Nb5Ge3 (I4/mcm): theory against experiment

Band gap. Calculations give 0.00 eV with r²SCAN, 0.00 eV with GGA-PBEsol, 0.00 eV with LDA, 0.00 eV with rev-vdW-DF2, 0.00 eV with HSEsol, 0.00 eV with HSE12s, 0.00 eV with r²SCAN+rVV10, 0.00 eV with HSE06, 0.00 eV with MS2, 0.00 eV with LDA (VWN), 0.00 eV with BEEF-vdW, 0.00 eV with LAK, 0.00 eV with GGA-PBE and 0.00 eV with PW91. Experiment gives 0 eV (a metal, no gap).

Lattice constant a. Calculations give 10.26 Å with B3LYP, 10.2 Å with r²SCAN-L, 10.27 Å with RPBE, 6.707 Å with GGA-PBE, 10.12 Å with GGA-PBEsol, 10.05 Å with LDA, 10.15 Å with PBE0, 10.17 Å with r²SCANh, 10.35 Å with BLYP, 6.686 Å with r²SCAN, 10.17 Å with r²SCAN+rVV10, 10.15 Å with HSE06, 10.42 Å with vdW-DF2 and 10.13 Å with vdW-DF-cx. Measurements give 10.14 Å (W5Si3 type), 10.148 Å (α, Mo5Si3 type) and 10.146 Å (W5Si3 type).

Superconducting temperature. Calculations give 0.59 K with r²SCAN, 0.67 K with r²SCAN, by Allen and Dynes formula and 0.66 K with r²SCAN, by McMillan's formula. Measurements give 1.02 K.